First-principles data

The reaction O-[C3H9Si]* + InCp → O-In* + [C3H9Si]C5H5 (InCp = (cyclopentadienyl)indium) at a full inhibitor layer of (dimethylamino)trimethylsilane (bound by SiMe3(NMe2) + H* → SiC3H9* + C2H7N; 2.8 per nm²) on amorphous SiO2 with 4.1 OH per nm² (1.45 nm² cell) was studied in optB88-vdW//r2SCAN+rVV10 (remark: not checked against measurements; one patch of a glass that a learned potential made; the slab has a lower form), where its transition-state level, with the zero of energy at the separated reactants equals 1.85 eV, its E<sub>TS</sub> − E<sub>IS</sub>, with the adsorbed state as initial state (IS) equals 2.43 eV, its adsorbed-product state energy with respect to the isolated reactants equals 0.64 eV and its E(separated products) − E(separated reactants) equals 1.30 eV.